DFT results

r²SCAN gives a neutral Ti-on-Sr antisite in SrPbTi2O6 (C2/m) (40-atom cell) a mean outward displacement of first-shell atoms from the defect site of -0.298 Å and a maximum atomic displacement in the host lattice of 0.442 Å.

r²SCAN gives a neutral antimony monovacancy (VSb) (site 1 of 4) in Ga6InAs3Sb4 (#44) (28-atom simulation cell) a mean outward displacement of first-shell atoms from the defect site of -0.503 Å and a maximum atomic displacement in the host lattice of 1.749 Å.

r²SCAN predicts that a neutral copper-on-tin antisite defect (CuSn) in intermetallic Ni3AgCu2Sn2 (#115) (32-atom simulation cell) has a mean outward displacement of first-shell atoms from the defect site of -0.070 Å and a maximum atomic displacement in the host lattice of 0.152 Å.

HSE gives a neutral tellurium monovacancy (VTe) in Cs2TeCl4I2 (#139) (36-atom simulation cell) a mean outward displacement of first-shell atoms from the defect site of 0.243 Å and a maximum atomic displacement in the host lattice of 1.375 Å.